Calculated properties

- Cu in Fm-3m, Rh-C pair (Rh on Cu's site and interstitial C), 108-site supercell, 4.07 Å apart, sharing 1 host neighbour, C beside 6 Cu: r2SCAN change in the relaxation volume on pairing 0.1 Å³, largest displacement of a host atom 0.15 Å, Bader charge of Rh -0.43 e, shortest Rh-Cu distance 2.52 Å, displacement of Rh off the lattice site 0.04 Å, Bader charge of C -0.93 e
- aluminum in Fm-3m, #225, Ru-F complex (substitutional Ru and off-center substitutional F on two Al sites), 108-site supercell, pair separation 3.37 Å, lattice-site separation 3.99 Å, 2 common host neighbors, F coordinated by 3 Al: r2SCAN change in the relaxation volume on pairing 0.8 Å³, largest displacement of a host atom 0.18 Å, Bader charge of Ru -3.15 e, shortest Ru-Al distance 2.72 Å, displacement of Ru off the lattice site 0.03 Å, Bader charge of F -1.04 e